Calculated properties

ordered Mg₂Ge₀.₅Si₀.₅O₄ [P3m1]; PET-OMAD-S+D3(BJ) (machine-learned potential); bulk modulus: 125 GPa
Sr₂NiSi₃ [Pmm2]; DFT-HSE06; bulk modulus: 69 GPa
Hf₂Nb₂VN₅ [P3m1]; PET-OMAD-S (machine-learned potential); bulk modulus: 280 GPa
V₂Ni₅Pd [I4/mmm]; DFT-PBEsol; bulk modulus: 228 GPa
Ba₂AlTaO₆ [Fm3̄m]; MACE-MPA-0+D3(BJ) (machine-learned potential); bulk modulus: 170 GPa
Zr₂VMoGa₂ [P4̄m2]; DFT-PBEsol; bulk modulus: 156 GPa
ordered Na₀.₅Li₀.₅SnCl₃ [R3]; DFT-HSE06; bulk modulus: 8 GPa
B₇N₄P₃ [I4̄m2]; DFT-PBEsol; bulk modulus: 255 GPa
NbVCu₂Ge₄ [P4mm]; DFT-PBEsol; bulk modulus: 153 GPa
Sc₂SnSe₄ [C2/m]; DFT-PBEsol; bulk modulus: 48 GPa
LuAuOSe [Cmme]; DFT-PBEsol; bulk modulus: 97 GPa
ordered Ba₀.₅Sr₀.₅CaOSe [P3m1]; DFT-PBEsol; bulk modulus: 50 GPa
TaHfW3 [I4mm]; SevenNet-l3i5 (machine-learned potential); bulk modulus: 222 GPa
BeS [P4₂/mnm]; DFT (LDA); bulk modulus: 94 GPa; vs observed: BeS (F-43m): bulk modulus 105 GPa
TiWRu2 [Cmcm]; DFT-PBEsol; bulk modulus: 274 GPa
Cs2SiCl6 [Fm-3m]; DFT-PBEsol; bulk modulus: 12 GPa
Ta₂RhCo [P4/mmm]; DFT-HSE06; bulk modulus: 251 GPa
HfPt₂S₅Se [P3m1]; rVV10; bulk modulus: 48 GPa
Sr₆AgN [C2/m]; DFT-HSE06; bulk modulus: 18 GPa
CaNi2Ga [R-3m]; DFT-PBEsol; bulk modulus: 75 GPa
In2Al2NSb3 [P-4m2]; DFT-PBEsol; bulk modulus: 60 GPa
CsK₃AuCl₃ [Pm3̄m]; BEEF-vdW; bulk modulus: 13 GPa
Ba3Sc4O9 [R-3]; DFT-PBEsol; bulk modulus: 131 GPa
FePd5 [P-62m]; EAM (force field); bulk modulus: 194 GPa